Computed values

* regular Al-O bond near the interface of Al2O3 on GaN(0001), 1.6 Å into the amorphous Al2O3 from interface 1, the Ga face, (0001), of GaN against Al2O3, total charge 0, reaction: among the atoms of Al-O + HF, a step that breaks O-Al, Al-O and O-Al and forms Ga-O, O-Al, O-Al, O-Al, Al-O and Al-F: HISS + transition-state theory with a kT/h prefactor (remark: one path at one site in one model; a more direct path may be much lower; not checked against measurements) log10 of the forward rate per second (at 125 °C) -0.4, log10 of the forward rate per second (at 400 °C) 5.3, log10 of the reverse rate per second (at 125 °C) -3.8, log10 of the reverse rate per second (at 400 °C) 3.3